Computed values

NaCl-type USb by r2SCAN-L -> D(E) averaged from about 0.2 eV below to about 0.2 eV above EF 1.182 states/eV per atom, mean magnitude of the group velocity on the Fermi surface 1.361 10⁵ m/s, near-EF spin polarization 83.20 %, maximum site-projected spin moment 2.751 μ_B [measured: ordered moment 2.8 μB (NaCl type, for U)]
Pd6MnTa (P-6m2, no. 187) by GGA-PBEsol -> D(E) averaged from about 0.2 eV below to about 0.2 eV above EF 0.274 states/eV per atom, near-EF spin polarization 28.68 %, maximum site-projected spin moment 3.956 μ_B
Hf4Pt3Au (Pm) by GGA-PBEsol -> D(E) averaged from about 0.2 eV below to about 0.2 eV above EF 0.496 states/eV per atom, VRH shear modulus G 55.62 GPa, Young's modulus (Voigt–Reuss–Hill average) 151.6 GPa, isotropic Poisson ratio (VRH) 0.363, vL (polycrystal) 3.934 km/s, polycrystalline shear wave velocity 1.826 km/s
Cu4SrP3 (P4/mmm, no. 123) by optB86b-vdW -> D(E) averaged from about 0.2 eV below to about 0.2 eV above EF 0.289 states/eV per atom
Cr2AsTe6 (P-31m, no. 162), cell parameters taken from Cr2SbTe6 by DFT-LDA -> D(E) averaged from about 0.2 eV below to about 0.2 eV above EF 0.541 states/eV per atom, near-EF spin polarization -4.16 %, maximum site-projected spin moment 2.304 μ_B
SbBPAs (R3m, no. 160) by HSEsol -> D(E) averaged from about 0.2 eV below to about 0.2 eV above EF 0.190 states/eV per atom, mean magnitude of the group velocity on the Fermi surface 15.45 10⁵ m/s
SnNi2Sb (P-6m2, no. 187), (11-20) in-plane biaxial strain of +0.75% by LAK -> D(E) averaged from about 0.2 eV below to about 0.2 eV above EF 0.513 states/eV per atom, mean magnitude of the group velocity on the Fermi surface 6.341 10⁵ m/s, strain energy 1.269 meV atom⁻¹, direction-averaged in-plane stress σip (positive for tension) 1.230 GPa
InCo2Zr (Fm-3m, no. 225) by rev-vdW-DF2+SOC -> D(E) averaged from about 0.2 eV below to about 0.2 eV above EF 0.471 states/eV per atom, maximum site-projected spin moment 0.594 μ_B, max. abs. orbital moment on a single atom 0.026 μ_B
GaNbHf2 (Cmcm, no. 63) by r²SCAN -> D(E) averaged from about 0.2 eV below to about 0.2 eV above EF 0.781 states/eV per atom, VRH shear modulus G 53.15 GPa, Young's modulus (Voigt–Reuss–Hill average) 140.2 GPa, isotropic Poisson ratio (VRH) 0.320, vL (polycrystal) 4.194 km/s, polycrystalline shear wave velocity 2.160 km/s
AlCuAgMn (F-43m, no. 216), (001) in-plane biaxial strain of -2% by PBEsol+SOC -> D(E) averaged from about 0.2 eV below to about 0.2 eV above EF 0.343 states/eV per atom, maximum site-projected spin moment 3.521 μ_B, max. abs. orbital moment on a single atom 0.005 μ_B
tetragonal CuSrO2 by GGA-PBEsol -> D(E) averaged from about 0.2 eV below to about 0.2 eV above EF 0.180 states/eV per atom, mean magnitude of the group velocity on the Fermi surface 6.703 10⁵ m/s
orthorhombic SnTi3, shear strain of +2.25% between the [100] and [010] directions by GGA-PBEsol -> D(E) averaged from about 0.2 eV below to about 0.2 eV above EF 0.978 states/eV per atom, strain energy 1.051 meV atom⁻¹, τ_shear 0.835 GPa
Pt6PdTi (C2/m, no. 12) by DFT-LDA -> D(E) averaged from about 0.2 eV below to about 0.2 eV above EF 1.051 states/eV per atom
AlFeOsTi (F-43m, no. 216), (001) in-plane biaxial strain of +1.2% by OFR2 -> D(E) averaged from about 0.2 eV below to about 0.2 eV above EF 0.781 states/eV per atom, mean magnitude of the group velocity on the Fermi surface 2.580 10⁵ m/s, near-EF spin polarization -67.70 %, maximum site-projected spin moment 0.988 μ_B, strain energy 3.685 meV atom⁻¹, direction-averaged in-plane stress σip (positive for tension) 3.990 GPa
FeNbTa2Zr2 (C2/m, no. 12) by GGA-PBEsol (remark: doubtful: the average over energy may be far from the value at the Fermi level itself, and can even change the other way) -> D(E) averaged from about 0.2 eV below to about 0.2 eV above EF 0.859 states/eV per atom
W7Ti2 (P-3m1, no. 164), cell parameters taken from Hf2W7 by GGA-PBEsol -> D(E) averaged from about 0.2 eV below to about 0.2 eV above EF 0.801 states/eV per atom